First-principles data

In$_4$GaAs$_3$Sb$_2$ [R3m, #160] | optB88-vdW | minimum optical phonon frequency ω$_{min}$ at the Γ point (imaginary modes negative): 16.95 cm⁻¹
VSe2 [P63mc] | LDA (remark: doubtful: it includes the strain energy of another functional's geometry) | formation energy per atom: -0.66 eV/atom
CsLaS$_2$ [P6$_3$/mmc, #194] | SevenNet-l3i5 (machine-learned potential) | formation energy per atom: -1.90 eV/atom
Zr$_4$AgGa [I422, #97], -1.6% uniaxial strain along [100] | LDA | calculated energy gap: 0.00 eV
Ti$_3$Mo$_4$ [R3m, #160] | MACE-MPA-0 (machine-learned potential) | Voigt–Reuss–Hill shear modulus: 58.45 GPa | E$_{Hill}$: 158.6 GPa | elastic stiffness coefficient c$_{11}$: 260.7 GPa | elastic stiffness coefficient c$_{12}$: 138.4 GPa | elastic stiffness coefficient c$_{13}$: 152.6 GPa | elastic stiffness coefficient c$_{33}$: 247.6 GPa
In4SeS5 [Cm] | r2SCAN+D3(BJ)-ATM | formation energy per atom: -0.79 eV/atom
TaMnIr$_2$ [P4/mmm, #123] | PET-OMat-S (machine-learned potential) | atomic volume: 14.7 Å³/atom
IrPt3Rh4 [R-3m] | MACE-MPA-0 (machine-learned potential) | elastic stiffness coefficient c$_{44}$: 109.3 GPa | highest phonon frequency at q = 0 for the cell used in the calculation: 213.2 cm⁻¹ | formation energy referenced to the R$\bar{3}$m phases of IrRh and PtRh: 19.16 meV/atom | VRH Poisson's ratio: 0.313 | longitudinal acoustic velocity (polycrystalline average): 5.118 km/s | polycrystalline shear wave velocity: 2.671 km/s